First-principles data

GLLB-SC predicts that Ge2Y2Te5 (P-3m1) has a directionally averaged hole effective mass (harmonic mean) of 1.949 m_0.
PBE+D3 predicts that ordered Sn0.5Si0.5O2 (Pmn21) (-0.5% equibiaxial strain in (001)) has a directionally averaged hole effective mass (harmonic mean) of 1.598 m_0.